Computed values

Formula, System, Theory, Remark, ⁷¹Ga quadrupolar coupling constant C_Q [MHz]
amorphous phase of InGaZnO4 (3 K/ps quench), "Ga atom (bonded to 5 O; to 4 O without the defect; 2.37 Å from the defect) at interstitial H (charge -1; as a hydroxyl; nearest metals Ga at 2.4 Å, In at 2.7 Å, Ga at 2.7 Å, In at 2.9 Å and Ga at 3.2 Å)", HSE06 on r2SCAN geometries, "such values missed their lab check; a learned potential made the glass; it may ionize in a larger cell; metals trap two of the electrons, and in HSE06 such forms are almost never as stable as charge +1", 21.1